## ZnZr2N (Cmcm, no. 63), (100) face, 8.1 Å slab
HISS results
remark: doubtful: it includes the strain energy of another functional's geometry
γ_surf: 2.27 J/m2

## Zn2MgSSe2 (I-4m2, no. 119)
r²SCAN results
formation energy per atom: -1.08 eV/atom